First-principles data

polar Pca2_1 Hf0.5Zr0.5O2(001) slab between the (110) faces of two tungsten electrodes shorted together, 8 cation planes thick, ordered alloy, bcc W strained to fit the film, abrupt single-domain model, polarization counted from cubic fluorite, with 1 O added for each outermost cation at its top interface, polarized away from the top interface, planes counted from the interface that the polarization points away from
functional: r2SCAN+rVV10
remark: not checked against measurements
out-of-plane polar cation-anion offset in cation plane 1: 0.27 Å
out-of-plane polar cation-anion offset in cation plane 2: 0.27 Å
out-of-plane polar cation-anion offset in cation plane 3: 0.28 Å
out-of-plane polar cation-anion offset in cation plane 4: 0.29 Å
out-of-plane polar cation-anion offset in cation plane 5: 0.29 Å
out-of-plane polar cation-anion offset in cation plane 6: 0.29 Å

a shorted capacitor of wurtzite ZnO (0001) between Pt(111) electrodes, 8 cation planes thick, fcc Pt strained to fit the film, abrupt single-domain model, planes counted from the interface that the polarization points away from
functional: r2SCAN+rVV10
remark: not checked against measurements
out-of-plane polar cation-anion offset in cation plane 1: 0.59 Å
out-of-plane polar cation-anion offset in cation plane 2: 0.63 Å
out-of-plane polar cation-anion offset in cation plane 3: 0.64 Å
out-of-plane polar cation-anion offset in cation plane 4: 0.64 Å
out-of-plane polar cation-anion offset in cation plane 5: 0.64 Å
out-of-plane polar cation-anion offset in cation plane 6: 0.64 Å

a shorted capacitor of wurtzite AlN (0001) between O-ended IrO2(101) electrodes, 8 cation planes thick, rutile IrO2 strained to fit the film, single domain, polarized from bottom to top, with one N moved from the film's outermost layer into the electrode at the bottom interface, one per 50 Å², neutral cell, planes counted from the interface that the polarization points away from
functional: r2SCAN+rVV10
remark: not checked against measurements; an electrode reconstructed; the vacancy moved or changed its form; the defect is spread over several sites
out-of-plane polar cation-anion offset in cation plane 1: 0.79 Å
out-of-plane polar cation-anion offset in cation plane 2: 0.58 Å
out-of-plane polar cation-anion offset in cation plane 3: 0.58 Å
out-of-plane polar cation-anion offset in cation plane 4: 0.58 Å
out-of-plane polar cation-anion offset in cation plane 5: 0.58 Å
out-of-plane polar cation-anion offset in cation plane 6: 0.58 Å

short-circuited Al(001)/KNbO3(001)/Al(001) capacitor with a tetragonal P4mm film, 17 cation planes thick, ending in KO, fcc Al strained to fit the film, abrupt single-domain model, planes counted from the interface that the polarization points away from
functional: r2SCAN+rVV10
remark: not checked against measurements; an electrode reconstructed
out-of-plane polar cation-anion offset in cation plane 1: 0.30 Å
out-of-plane polar cation-anion offset in cation plane 2: 0.08 Å
out-of-plane polar cation-anion offset in cation plane 3: 0.08 Å
out-of-plane polar cation-anion offset in cation plane 4: 0.11 Å
out-of-plane polar cation-anion offset in cation plane 5: 0.06 Å
out-of-plane polar cation-anion offset in cation plane 6: 0.11 Å

short-circuited Pd(001)/KNbO3(001)/Pd(001) capacitor with a tetragonal P4mm film, 16 cation planes thick, ending in NbO2 below and KO above, fcc Pd strained to fit the film, abrupt single-domain model, polarized toward the top interface, reached by spontaneous reversal from the opposite polarity, planes counted from the interface that the polarization points away from
functional: r2SCAN+rVV10
remark: not checked against measurements
out-of-plane polar cation-anion offset in cation plane 1: 0.09 Å
out-of-plane polar cation-anion offset in cation plane 2: 0.13 Å
out-of-plane polar cation-anion offset in cation plane 3: 0.17 Å
out-of-plane polar cation-anion offset in cation plane 4: 0.12 Å
out-of-plane polar cation-anion offset in cation plane 5: 0.17 Å
out-of-plane polar cation-anion offset in cation plane 6: 0.12 Å

a shorted capacitor of tetragonal (P4mm) BaTiO3 (001) between Pt(001) electrodes, 17 cation planes thick, ending in BaO, at -3% biaxial strain, fcc Pt strained to fit the film, single domain, planes counted from the interface that the polarization points away from
functional: r2SCAN+rVV10
remark: not checked against measurements; an interface reacted
out-of-plane polar cation-anion offset in cation plane 1: 0.52 Å
out-of-plane polar cation-anion offset in cation plane 2: 0.26 Å
out-of-plane polar cation-anion offset in cation plane 3: 0.25 Å
out-of-plane polar cation-anion offset in cation plane 4: 0.25 Å
out-of-plane polar cation-anion offset in cation plane 5: 0.26 Å
out-of-plane polar cation-anion offset in cation plane 6: 0.25 Å

wurtzite AlN(0001) film sandwiched between Ti-terminated TiN(111) electrodes under short-circuit conditions, 10 cation planes thick, rock-salt TiN strained to fit the film, abrupt single-domain model, planes counted from the interface that the polarization points away from
functional: r2SCAN+rVV10
remark: not checked against measurements
out-of-plane polar cation-anion offset in cation plane 1: 0.58 Å
out-of-plane polar cation-anion offset in cation plane 2: 0.59 Å
out-of-plane polar cation-anion offset in cation plane 3: 0.59 Å
out-of-plane polar cation-anion offset in cation plane 4: 0.59 Å
out-of-plane polar cation-anion offset in cation plane 5: 0.59 Å
out-of-plane polar cation-anion offset in cation plane 6: 0.59 Å

short-circuited Pt(001)/PbTiO3(001)/Pt(001) capacitor with a tetragonal P4mm film, 17 cation planes thick, ending in TiO2, fcc Pt strained to fit the film, abrupt single-domain model, with Nb in place of all the outermost cations at its top interface, polarized toward the top interface, planes counted from the interface that the polarization points away from
functional: r2SCAN+rVV10
remark: not checked against measurements
out-of-plane polar cation-anion offset in cation plane 1: 0.29 Å
out-of-plane polar cation-anion offset in cation plane 2: 0.44 Å
out-of-plane polar cation-anion offset in cation plane 3: 0.34 Å
out-of-plane polar cation-anion offset in cation plane 4: 0.46 Å
out-of-plane polar cation-anion offset in cation plane 5: 0.34 Å
out-of-plane polar cation-anion offset in cation plane 6: 0.46 Å

(0001)-oriented wurtzite Al0.67Sc0.33N between shorted (111)-oriented platinum electrodes, 8 cation planes thick, ordered alloy with zigzag chains of the rarer cation, fcc Pt strained to fit the film, single domain, with 1 N added for each outermost cation at its top interface, polarized away from the top interface, planes counted from the interface that the polarization points away from
functional: r2SCAN+rVV10
remark: not checked against measurements; an interface reacted
out-of-plane polar cation-anion offset in cation plane 1: 0.52 Å
out-of-plane polar cation-anion offset in cation plane 2: 0.50 Å
out-of-plane polar cation-anion offset in cation plane 3: 0.50 Å
out-of-plane polar cation-anion offset in cation plane 4: 0.50 Å
out-of-plane polar cation-anion offset in cation plane 5: 0.50 Å
out-of-plane polar cation-anion offset in cation plane 6: 0.50 Å

polar Pca2_1 Hf0.5Zr0.5O2(111) slab between the (0001) faces of two ruthenium electrodes shorted together, 6 cation planes thick, ordered alloy, hcp Ru strained to fit the film, abrupt single-domain model, polarization counted from cubic fluorite, polarized from bottom to top, with one added H atom just under cation plane 2 from the bottom (by its place in the cubic fluorite), one per 45 Å², neutral cell, planes counted from the interface that the polarization points away from
functional: r2SCAN+rVV10
remark: not checked against measurements
out-of-plane polar cation-anion offset in cation plane 1: 0.05 Å
out-of-plane polar cation-anion offset in cation plane 2: 0.19 Å
out-of-plane polar cation-anion offset in cation plane 3: 0.20 Å
out-of-plane polar cation-anion offset in cation plane 4: 0.20 Å
out-of-plane polar cation-anion offset in cation plane 5: 0.20 Å
out-of-plane polar cation-anion offset in cation plane 6: 0.25 Å

P4mm BaTiO3(001) ferroelectric capacitor with SrO-terminated SrRuO3(001) top and bottom electrodes in short circuit, 17 cation planes thick, ending in TiO2, cubic perovskite SrRuO3 strained to fit the film, abrupt single-domain model, with Hf in place of all the outermost cations at its top interface, polarized away from the top interface, planes counted from the interface that the polarization points away from
functional: r2SCAN+rVV10
remark: not checked against measurements
out-of-plane polar cation-anion offset in cation plane 1: 0.19 Å
out-of-plane polar cation-anion offset in cation plane 2: 0.08 Å
out-of-plane polar cation-anion offset in cation plane 3: 0.09 Å
out-of-plane polar cation-anion offset in cation plane 4: 0.09 Å
out-of-plane polar cation-anion offset in cation plane 5: 0.10 Å
out-of-plane polar cation-anion offset in cation plane 6: 0.08 Å

a shorted capacitor of tetragonal (P4mm) BaTiO3 (001) between Ru-ended RuAl(001) electrodes, 16 cation planes thick, ending in TiO2 below and BaO above, CsCl-type RuAl strained to fit the film, abrupt single-domain model, polarized toward the top interface, planes counted from the interface that the polarization points away from
functional: r2SCAN+rVV10
remark: not checked against measurements; the electrode is strained by up to 5.9%
out-of-plane polar cation-anion offset in cation plane 1: 0.04 Å
out-of-plane polar cation-anion offset in cation plane 2: 0.07 Å
out-of-plane polar cation-anion offset in cation plane 3: 0.09 Å
out-of-plane polar cation-anion offset in cation plane 4: 0.07 Å
out-of-plane polar cation-anion offset in cation plane 5: 0.09 Å
out-of-plane polar cation-anion offset in cation plane 6: 0.07 Å

Rh(111)/Pca2_1-Hf0.5Zr0.5O2(111)/Rh(111) junction in short circuit, 6 cation planes thick, ordered alloy, fcc Rh strained to fit the film, abrupt single-domain model, polarization counted from cubic fluorite, polarized from bottom to top, with one O vacancy just under cation plane 6 from the bottom (by its place in the cubic fluorite), on a site that is threefold in the bulk, one per 45 Å², neutral cell, planes counted from the interface that the polarization points away from
functional: r2SCAN+rVV10
remark: not checked against measurements
out-of-plane polar cation-anion offset in cation plane 1: 0.11 Å
out-of-plane polar cation-anion offset in cation plane 2: 0.15 Å
out-of-plane polar cation-anion offset in cation plane 3: 0.15 Å
out-of-plane polar cation-anion offset in cation plane 4: 0.15 Å
out-of-plane polar cation-anion offset in cation plane 5: 0.14 Å
out-of-plane polar cation-anion offset in cation plane 6: 0.44 Å